First-principles data

1. a shorted capacitor of wurtzite Al0.67Sc0.33N (0001) between Ru-ended RuAl(001) electrodes, 8 cation planes thick, ordered alloy with zigzag chains of the rarer cation, CsCl-type RuAl strained to fit the film, abrupt single-domain model: LDA on r²SCAN+rVV10 geometries (remark: the same calculation in r2SCAN+rVV10 missed its lab check; the electrode is strained by up to 5.5%; includes any change in the interface's bonding) change in the interfacial barrier EC − EF on ferroelectric switching (P away from minus toward the electrode) 0.56 eV
2. short-circuited Ir(111)/Pca2_1-Hf₀.₅Zr₀.₅O₂(001)/Ir(111) heterostructure, thickness = 8 cation planes, ordered alloy configuration, misfit strain applied to the fcc Ir electrodes, abrupt interfaces and a single domain assumed, polarization w.r.t. nonpolar cubic fluorite: PBEsol with a finer k-mesh on r²SCAN+rVV10 geometries (remark: the same calculation in r2SCAN+rVV10 missed its lab check; the electrode is strained by up to 6.7%; includes any change in the interface's bonding) change in the interfacial barrier EC − EF on ferroelectric switching (P away from minus toward the electrode) -0.10 eV
3. wurtzite AlN(0001) capacitor with shorted NiSi₂(110) electrodes, 8 cation layers thick, fluorite-structure NiSi₂ strained to match the film, single domain with abrupt interfaces: r²SCAN+rVV10 (remark: this method missed its lab check; an electrode reconstructed; includes any change in the interface's bonding) change in the interfacial barrier EC − EF on ferroelectric switching (P away from minus toward the electrode) -0.68 eV, electron barrier for polarization away from the electrode minus that for polarization toward it, with the difference scaled to a thick film -0.67 eV, effective electrode screening length (λ_eff) -0.022 Å
4. zero-bias junction of w-Al₀.₇₅Y₀.₂₅N(0001) with N-terminated TaN(111) on both sides, 8 cation layers, ordered alloy whose minority cations form zigzag chains, rocksalt TaN pseudomorphic to the film, single ferroelectric domain, abrupt junctions: PBEsol on r²SCAN+rVV10 geometries (remark: the same calculation in r2SCAN+rVV10 missed its lab check; the electrode is strained by up to 7.8%; an electrode reconstructed; includes any change in the interface's bonding) change in the interfacial barrier EC − EF on ferroelectric switching (P away from minus toward the electrode) -0.26 eV